Computed values

Compound	Case	Method	Si-O bond length [Å]	Si-H bond length [Å]
gaseous (SiH2O)3	name: cyclotrisiloxane	ωB97X-D3(BJ)	1.641	1.477